Computed values

- (100) fcc silver surface, outermost layer Ag, subsurface Ag: r²SCAN displacement of surface silver atoms away from the middle of the slab -0.04 Å